Simulation summary

When the reaction O-H* + Ru(EtCp)(NC4H4) → O-Ru(EtCp)* + pyrrole (Ru(EtCp)(NC4H4) = (ethylcyclopentadienyl)(pyrrolyl)ruthenium) on methylated amorphous SiO2 with 2.8 Si-CH3/nm² and 1.4 OH/nm² (model of SiOCH) (at a gas pressure of 10 Pa, in a 1.45 nm² simulation cell) is calculated with transition-state theory on optB88-vdW//r2SCAN+rVV10 (remark: r2SCAN+rVV10 missed its lab check on sticking probabilities; one patch of a glass that a learned potential made; the slab may have a lower form), the Arrhenius activation energy of the reaction from the adsorbed state (250 °C) is 1.11 eV, the log10 of the rate constant of the reaction from the adsorbed state in s⁻¹ (250 °C) is 1.6, the log10 of the reverse rate constant in s⁻¹ (250 °C) is 8.5 and the log10 of the reaction probability per collision (250 °C) is -8.2.